Simulation summary

r2SCAN with HSE06 band edges run on Sr6Y2Al4O15 (C2), Mn on Y's site finished: (+1/0) defect level above the top of the valence band = 1.82 eV, (+1/0) defect level below the bottom of the conduction band = 3.91 eV, (0/-1) defect level above the top of the valence band = 2.86 eV, (0/-1) defect level below the bottom of the conduction band = 2.86 eV
r2SCAN+rVV10 with HSE06 band edges run on Ca2S5Sb2 (P21/c), praseodymium dopant on a calcium site (PrCa), crystallographic site 4e at (0.33, 0.23, 0.17), synthesis conditions most favoring the defect (remark: further charges may be stable) finished: formation energy at the VBM for charge state +1 = -0.82 eV, formation energy at the VBM for charge state 0 = 1.01 eV, formation energy at the VBM for charge state -1 = 3.25 eV